Computed values

| formula | space group | theory | net magnetic moment μ [Bohr magnetons per atom] |
|---|---|---|---|
| HfSb2 | Cmcm | r²SCAN+rVV10 | 0.0 |
| GeSiTe2Se2 | C2 | r²SCAN+rVV10 | 0.0 |
| Cr3O4Sr | Pm-3n | r2SCAN | 0.0 |
| Be4ScTe6 | P-3m1 | r2SCAN | 0.0 |